{"compound": "amorphous HfO2 with 6.7 OH per nm²", "system": "surface Hf atom (bonded to 6 O, and to O of the adsorbate; 3.2 Å below the adsorbate-free surface's top heavy atom) beside reacted HCOOH (split into CHO2 (on Hf) and H (on O)), coverage 0.84 per nm²", "method": "HSE06 ΔSCF on r²SCAN+rVV10 geometries", "remark": "its lab check passed, but had no case like this; one small patch, and a learned potential made the glass; other products may be lower; less sure for a transition metal in a compound", "ΔE_B(Hf 4f7/2) relative to the substrate line [eV]": 0.21}